Computed values

When PbSn3O8 (Cmmm) is calculated with r²SCAN+rVV10, the elastic shear modulus is 84 GPa and the Young's modulus is 221 GPa.